the aqueous cleavage of the Si-Ge bond of SiH(OH)2-GeH3 (a cluster model of SiGe) by water (helped by NH3), 3 further explicit waters, etchant at 1 mol/L, associative path | B3LYP-D4/C-PCM (remark: this method missed its lab check; ωB97M-V's barriers for Ge and SiGe are far above those from measured etch rates) | Gibbs free energy increase at 25 °C between the two points that define the ωB97M-V barrier: 56.5 kJ mol⁻¹
aqueous-phase Ge–Ge cleavage reaction of Ge(OH)2F-GeH3 (a cluster model for Ge) with HF, with 3 extra explicit water molecules and 1 M etchant, via an associative route | B3LYP-D4/C-PCM (remark: this method missed its lab check; ωB97M-V's barriers for Ge and SiGe are far above those from measured etch rates) | Gibbs free energy increase at 25 °C between the two points that define the ωB97M-V barrier: 194.1 kJ mol⁻¹
the aqueous cleavage of the Si-O bond of Si(C2H5)(CH3)2-OSiH3 (a cluster model of a silylated oxide or low-k film) by OH⁻, 3 further explicit waters, etchant at 1 mol/L, associative path | B3LYP-D4/C-PCM (remark: this method missed its lab check) | Gibbs free energy increase at 25 °C between the two points that define the ωB97M-V barrier: 83.7 kJ mol⁻¹
the aqueous cleavage of the Si-O bond of Si(CF3)(OH)2-OSiH3 (a cluster model of a low-k film or a silane's monolayer) by HF2⁻, 3 further explicit waters, etchant at 1 mol/L, associative path | B3LYP-D4/C-PCM (remark: this method missed its lab check) | Gibbs free energy increase at 25 °C between the two points that define the ωB97M-V barrier: 29.2 kJ mol⁻¹
aqueous oxidation of the Si-Si bond of SiF-Si across the dimer of a nine-atom cage cut from Si(100) and capped with H (a cluster model of silicon) by HO2⁻, explicit solvation by 3 extra waters, 1 molar etchant, oxidation in more than one elementary step | B3LYP-D4/C-PCM (remark: this method missed its lab check; rough, as its top isn't a saddle) | Gibbs free energy increase at 25 °C between the two points that define the ωB97M-V barrier: 30.5 kJ mol⁻¹
SiF3-NHSiH3 + H3O⁺ acid hydrolysis reaction in water (Si–N cleavage, silicon nitride cluster model), with 4 extra explicit water molecules and 1 M etchant, via an associative route | B3LYP-D4/C-PCM (remark: this method missed its lab check; probably too high, as the hydronium must stay beside the bond; ωB97M-V's Si-N barriers are far below those from measured etch rates) | Gibbs free energy increase at 25 °C between the two points that define the ωB97M-V barrier: 40.2 kJ mol⁻¹
acidic Si–O hydrolysis (cluster: Si(OH)3-OSi(OSiH3)3, model for: SiO2, etchant: aq. H3O⁺), with 3 extra explicit water molecules and 1 M etchant, via an associative route | B3LYP-D4/C-PCM (remark: this method missed its lab check; probably too high, as the hydronium must stay beside the bond) | Gibbs free energy increase at 25 °C between the two points that define the ωB97M-V barrier: 92.7 kJ mol⁻¹
cleavage of the Si–C bond in Si(CH3)(OH)2-CH3, a molecular model of low-k organosilicate glass, by aqueous HF, dissociative reaction path, 1 M etchant, 3 added explicit waters | B3LYP-D4/C-PCM (remark: this method missed its lab check) | Gibbs free energy increase at 25 °C between the two points that define the ωB97M-V barrier: 161.6 kJ mol⁻¹
aqueous Sn(OH)2F-OSn(OH)3 + H3PO4 reaction (Sn–O cleavage, SnO2 cluster model), microsolvated by 3 extra waters, 1 mol/L etchant, metal binds the entering ligand first | B3LYP-D4/C-PCM (remark: this method missed its lab check; rough, as its top isn't a saddle; the metal has fewer neighbors than in many solids, so may react far more easily than its film; the metal may hold too few waters; ωB97M-V's barriers on metals are below measured ones; forms with a further bridge, which can be much lower, were left out) | Gibbs free energy increase at 25 °C between the two points that define the ωB97M-V barrier: 53.7 kJ mol⁻¹
the aqueous cleavage of the Si-N bond of SiF3-NHSiH3 (a cluster model of silicon nitride) by F⁻, 6 further explicit waters, etchant at 1 mol/L, associative path | B3LYP-D4/C-PCM (remark: this method missed its lab check; another path, with a much lower barrier, may be taken instead; ωB97M-V's Si-N barriers are far below those from measured etch rates) | Gibbs free energy increase at 25 °C between the two points that define the ωB97M-V barrier: 33.0 kJ mol⁻¹
the aqueous cleavage of the Si-O bond of Si(OSiH3)(OH)2-OSiH3 (a cluster model of SiO2) by HF2⁻, 4 further explicit waters, etchant at 1 mol/L, associative path | B3LYP-D4/C-PCM (remark: this method missed its lab check) | Gibbs free energy increase at 25 °C between the two points that define the ωB97M-V barrier: 57.3 kJ mol⁻¹
Si-Si bond cleavage in Si(OH)3-SiH2SiH3 (a cluster model of silicon) by F⁻ in aqueous solution, with 3 extra explicit water molecules and 1 M etchant, via an associative route | B3LYP-D4/C-PCM (remark: this method missed its lab check) | Gibbs free energy increase at 25 °C between the two points that define the ωB97M-V barrier: 51.6 kJ mol⁻¹
aqueous-phase oxidation of the Si-Si bond of Si(OH)3-Si(SiH3)(GeH3)2 (SiGe cluster model) by PAA, explicit solvation by 3 extra waters, 1 molar etchant, oxidation in more than one elementary step | B3LYP-D4/C-PCM (remark: this method missed its lab check) | Gibbs free energy increase at 25 °C between the two points that define the ωB97M-V barrier: 72.6 kJ mol⁻¹
aqueous oxidation of the Si-H bond of Si(CH3)3-H (a cluster model of hydrogen-rich SiC or SiCO) by H2O2, 3 extra explicit waters, c(etchant) = 1 mol/L, oxidation in one step | B3LYP-D4/C-PCM (remark: this method missed its lab check; B3LYP-D4 and ωB97M-V disagree, so the saddle may be misplaced) | Gibbs free energy increase at 25 °C between the two points that define the ωB97M-V barrier: 121.8 kJ mol⁻¹
reaction Si(OH)3-SiH2F + OH⁻ (Si-Si cleavage, aqueous, Si cluster model), with 3 extra explicit water molecules and 1 M etchant, via an associative route | B3LYP-D4/C-PCM (remark: this method missed its lab check) | Gibbs free energy increase at 25 °C between the two points that define the ωB97M-V barrier: 63.8 kJ mol⁻¹
acidic Si–O hydrolysis (cluster: Si(OSiH3)(OH)2-OSiH3, model for: SiO2, etchant: aq. H3O⁺), 1 extra explicit H2O, etchant concentration 1 mol/L, stepwise via adduct | B3LYP-D4/C-PCM (remark: this method missed its lab check; with so few waters the barrier may be far off) | Gibbs free energy increase at 25 °C between the two points that define the ωB97M-V barrier: 89.1 kJ mol⁻¹